Calculated properties

HISS gives Ca2SrZn2 (Cmmm) a B0 of 23 GPa.

CHGNet 0.3.0 (machine-learned potential) gives As2GeO8Sr (C2/m) a B0 of 56 GPa.

r2SCAN predicts that Ag2MnSe4Zr (Fmm2) has a B0 of 51 GPa.

MACE-MPA-0 (machine-learned potential) predicts that CuTa3Zn2 (P4/mmm) has a B0 of 157 GPa.

PET-OMAD-S+D3(BJ) (machine-learned potential) gives BaSWO6 (P3) a B0 of 50 GPa.

PBEsol predicts that Al2TiW5 (P-4m2) has a B0 of 241 GPa.

HISS predicts that Al3Li2Sr (P6/mmm) has a B0 of 43 GPa.

PBEsol gives As2C2HfZr3 (P3m1) a B0 of 174 GPa.

PBEsol predicts that AcNa2S2Te2Y (P2/m) has a B0 of 32 GPa.

r2SCAN predicts that Ba2Al3NiGe4 (C222) (remark: doubtful: it relaxed to a cell whose proportions differ from the given one's by over 8%) has a B0 of 53 GPa.

PBEsol gives O6PbSnTi2 (P4mm) a B0 of 74 GPa.

PBEsol predicts that B2BiP (R3m) has a B0 of 114 GPa.